rev-vdW-DF2 run on (101)-oriented alpha-cristobalite SiO₂ with 4.9 Q3 Si-OH surface sites per nm², band of the Mo-O stretch of O bonded to Mo (one mode per cell) at the reacting site before the step O-MoOCl3* + H → O-MoOCl2* + HCl (earlier: MoOCl4 binds at O-H and loses Cl as HCl), supercell cross-section 1.6 nm² (remark: such values missed their lab check in r2SCAN+rVV10) finished: harmonic wavenumber = 1019 cm-1